Within Boltzmann equation in r2SCAN+rVV10, half-Heusler ThPtSn is found to have a share of the lattice thermal conductivity that is tunnelling between modes at 300 K by the Boltzmann equation in r2SCAN of 2.00 %, a ratio of the best direction's lattice thermal conductivity to the worst's at 300 K by the Boltzmann equation in r2SCAN of 1.00, a lattice thermal conductivity in its worst direction at 300 K by the Boltzmann equation in r2SCAN of 4.46 W/(m K), a mean width of the phonons, as a share of their frequency, at 300 K by the Boltzmann equation in r2SCAN of 1.20 %, a mean lattice thermal conductivity at 300 K by the Boltzmann equation in r2SCAN of 4.46 W/(m K) and a mean lattice thermal conductivity in r2SCAN with dispersion forces at 300 K in grains of 20 nm of 2.1 W/(m K). Within Boltzmann equation in r2SCAN+U, with Gd's mass set to 61.5, orthorhombic Gd₂TiO₅ (temperature: 300, mass of: Gd, mass: 61.5) (remark: without scattering by spins) is found to have a lattice thermal conductivity along b at 300 K by the Boltzmann equation in r2SCAN+U, with one element's mass changed of 11.27 W/(m K) and a lattice thermal conductivity along c at 300 K by the Boltzmann equation in r2SCAN+U, with one element's mass changed of 6.20 W/(m K). CsBeSbSe₃ [P2₁/c, #14] (wavelength: 940, thickness: 600, diameter: 5, bias: 1.2, gap: HSE06, bands: hse06) was studied in HSE06, with r2SCAN's spin-orbit correction, where its calculated band gap in the photodiode equals 2.76 eV. Within r²SCAN, UMn [Fd-3m, #227] is found to have a magnetic moment of 0.49 μB per atom.